DFT results

gaseous InCl(OtBu), name: (tert-butoxo)chloroindium
functional: ωB97M-V//ωB97X-D3(BJ)
remark: not checked against measurements
vertical ionization energy: 8.38 eV
vertical electron affinity: 2.31 eV
adiabatic electron affinity: 2.99 eV
anion vertical detachment energy: 3.53 eV

gaseous AsH2(SH), name: (sulfanyl)arsine
functional: PBE0-D3(BJ)//ωB97X-D3(BJ)
remark: not checked against measurements
vertical ionization energy: 9.60 eV
adiabatic ionization energy: 9.02 eV
adiabatic electron affinity: 0.35 eV
anion vertical detachment energy: 1.48 eV

gaseous GeMe3(acac), name: (acetylacetonato)trimethylgermane
functional: PBE0-D3(BJ)//ωB97X-D3(BJ)
remark: not checked against measurements
vertical ionization energy: 8.32 eV
adiabatic ionization energy (the cation is in loosely held pieces): 7.36 eV

gaseous InMe3(NH3), name: amminetrimethylindium
functional: CCSD(T)//ωB97X-D3(BJ)
remark: not checked against measurements
vertical ionization energy: 8.50 eV
adiabatic ionization energy: 7.52 eV

gaseous SnCl(OH), name: chloro(hydroxo)tin
functional: ωB97M-V//ωB97X-D3(BJ)
remark: not checked against measurements
vertical ionization energy: 10.26 eV
adiabatic ionization energy: 9.77 eV
vertical electron affinity: 0.82 eV
adiabatic electron affinity: 1.06 eV
anion vertical detachment energy: 1.20 eV

gaseous InF2Cl, name: chlorodifluoroindium
functional: CCSD(T)//ωB97X-D3(BJ)
remark: not checked against measurements
vertical ionization energy: 12.57 eV
adiabatic ionization energy: 11.77 eV
vertical electron affinity: 1.28 eV
adiabatic electron affinity: 2.42 eV
anion vertical detachment energy: 3.54 eV

gaseous Al(OEt)3, name: triethoxoaluminium
functional: ωB97M-V//ωB97X-D3(BJ)
remark: not checked against measurements
vertical ionization energy: 10.11 eV
adiabatic ionization energy: 9.31 eV
adiabatic electron affinity: 0.02 eV
anion vertical detachment energy: 1.16 eV

gaseous Ru(OH)3, name: trihydroxoruthenium
functional: r2SCAN-D4//ωB97X-D3(BJ)
remark: not checked against measurements
vertical ionization energy: 8.36 eV
adiabatic ionization energy: 8.15 eV
vertical electron affinity: 1.02 eV

gaseous MgCl(SH), name: chloro(sulfanyl)magnesium
functional: CCSD(T)//ωB97X-D3(BJ)
remark: not checked against measurements
vertical ionization energy: 9.91 eV
adiabatic ionization energy: 9.64 eV
vertical electron affinity: 0.41 eV
adiabatic electron affinity: 0.98 eV
anion vertical detachment energy: 1.74 eV

gaseous InH2F, name: fluorodihydridoindium
functional: CCSD(T)//ωB97X-D3(BJ)
remark: not checked against measurements
vertical ionization energy: 11.47 eV
adiabatic ionization energy (the cation is rearranged): 8.16 eV
vertical electron affinity: 0.31 eV
adiabatic electron affinity: 0.86 eV
anion vertical detachment energy: 1.72 eV

gaseous GaH2, name: gallium dihydride
functional: PBE0-D3(BJ)//ωB97X-D3(BJ)
remark: not checked against measurements
vertical ionization energy: 8.02 eV
adiabatic ionization energy: 7.04 eV
vertical electron affinity: 0.68 eV
adiabatic electron affinity: 1.12 eV
anion vertical detachment energy: 1.46 eV

gaseous BH2(SMe), name: (methanethiolato)borane
functional: r2SCAN-D4//ωB97X-D3(BJ)
remark: not checked against measurements
vertical ionization energy: 10.06 eV
adiabatic ionization energy: 9.55 eV

gaseous Ga(NEt2)3, name: tris(diethylamido)gallium
functional: ωB97M-V//ωB97X-D3(BJ)
vertical ionization energy: 7.42 eV

gaseous GeClBr3, name: tribromochlorogermane
functional: PBE0-D3(BJ)//ωB97X-D3(BJ)
vertical ionization energy: 10.50 eV

gaseous CoBr(CO), name: bromo(carbonyl)cobalt
functional: PBE0-D3(BJ)//ωB97X-D3(BJ)
remark: not checked against measurements
vertical ionization energy: 8.98 eV
adiabatic ionization energy: 8.74 eV
vertical electron affinity: 1.41 eV
adiabatic electron affinity: 1.69 eV
anion vertical detachment energy: 1.89 eV

gaseous InMe3(py), name: trimethyl(pyridine)indium
functional: ωB97M-V//ωB97X-D3(BJ)
remark: not checked against measurements
vertical ionization energy: 8.20 eV
adiabatic ionization energy: 7.17 eV
vertical electron affinity: 0.05 eV
adiabatic electron affinity: 0.54 eV
anion vertical detachment energy: 0.80 eV

gaseous GaCl3(NCMe), name: (acetonitrile)trichlorogallium
functional: r2SCAN-D4//ωB97X-D3(BJ)
remark: not checked against measurements
vertical ionization energy: 9.91 eV
adiabatic ionization energy: 9.63 eV
adiabatic electron affinity (the anion is in loosely held pieces): 1.60 eV
anion vertical detachment energy (the anion is in loosely held pieces): 3.79 eV

gaseous ZrCpBr3, name: tribromo(cyclopentadienyl)zirconium
functional: B2GP-PLYP-D3(BJ)//ωB97X-D3(BJ)
remark: not checked against measurements
vertical ionization energy: 9.48 eV
adiabatic ionization energy: 9.17 eV
vertical electron affinity: 0.76 eV
adiabatic electron affinity: 1.22 eV
anion vertical detachment energy: 1.49 eV

gaseous TiCl2(NMe2), name: dichloro(dimethylamido)titanium
functional: r2SCAN-D4//ωB97X-D3(BJ)
remark: not checked against measurements
vertical ionization energy: 7.46 eV
adiabatic ionization energy: 7.37 eV
vertical electron affinity: 0.64 eV
adiabatic electron affinity: 0.99 eV
anion vertical detachment energy: 1.34 eV

gaseous HfCl3, name: hafnium trichloride
functional: B2GP-PLYP-D3(BJ)//ωB97X-D3(BJ)
remark: not checked against measurements
vertical ionization energy: 8.01 eV
adiabatic ionization energy: 7.75 eV
vertical electron affinity: 1.31 eV
adiabatic electron affinity: 1.33 eV
anion vertical detachment energy: 1.43 eV

gaseous Ru(allyl)Cl(CO)3, name: (allyl)tricarbonylchlororuthenium
functional: PBE0-D3(BJ)//ωB97X-D3(BJ)
remark: not checked against measurements
vertical ionization energy: 9.11 eV
adiabatic ionization energy: 8.48 eV
adiabatic electron affinity (the anion is rearranged): 1.25 eV
anion vertical detachment energy (the anion is rearranged): 2.73 eV

gaseous TaF4(OH), name: tetrafluoro(hydroxo)tantalum
functional: PBE0-D3(BJ)//ωB97X-D3(BJ)
remark: not checked against measurements
vertical ionization energy: 13.46 eV
adiabatic ionization energy: 11.43 eV
vertical electron affinity: 0.41 eV
adiabatic electron affinity: 0.89 eV
anion vertical detachment energy: 2.13 eV

gaseous MoEt, name: ethylmolybdenum
functional: PBE0-D3(BJ)//ωB97X-D3(BJ)
remark: not checked against measurements
vertical ionization energy: 7.15 eV
adiabatic ionization energy (the cation is rearranged): 6.65 eV
vertical electron affinity: 0.31 eV
adiabatic electron affinity: 0.33 eV
anion vertical detachment energy: 0.33 eV

gaseous AlCl2(NEtMe), name: dichloro(ethylmethylamido)aluminium
functional: B2GP-PLYP-D3(BJ)//ωB97X-D3(BJ)
vertical ionization energy: 8.78 eV